ZrVPb [I4/mmm]
functional: DFT-PBEsol
computed band gap: 0.00 eV